Simulation summary

r2SCAN+rVV10 run on Au2 Ga1 O4 Sc1 [P2/m] finished: density = 9.31 g cm⁻³, decomposition energy ΔE_d (compound minus competing phases) = 52 meV/atom, atomization energy per atom = 5.17 eV/atom
optB86b-vdW run on PbOF [P2/c] finished: density = 8.31 g cm⁻³, decomposition energy ΔE_d (compound minus competing phases) = 73 meV/atom
HSE06 trap levels in a multiphonon trap-assisted tunnelling and Tsu-Esaki device model run on three-coordinated fluorine in 3-nm-thick HfO2 on top of 1.6-nm-thick SiO2 with a dipole potential step of −0.2 V finished: common logarithm of the gate leakage in amperes per square centimeter = -4.65
DFT (r2SCAN) run on TmZrSb [I4/mmm] finished: density = 8.57 g cm⁻³, decomposition energy ΔE_d (compound minus competing phases) = -16 meV/atom, DOS at E_F = 0.92 per eV per atom
r2SCAN+U, at the ground state's structure run on Ca1 N2 Si1 [I-42d] finished: estimated energy gap from the Eu²⁺ 5d level to the bottom of the conduction band = 1.22 eV
PBEsol run on HfO2: monoclinic HfO2 with 1 F, 1 La and 1 O added, and 1 Hf removed, in charge state −2, structure 4c7dd1 finished: energy difference ΔE with respect to the starting configuration = 0.57 eV
DFT (r2SCAN) run on Bi2 Ce1 Pd1 [P4/nmm] finished: calculated energy band gap = 0.00 eV
DFT (r2SCAN) run on Be4 N12 P6 S1 [I-43m] finished: enthalpy of formation = -0.89 eV/atom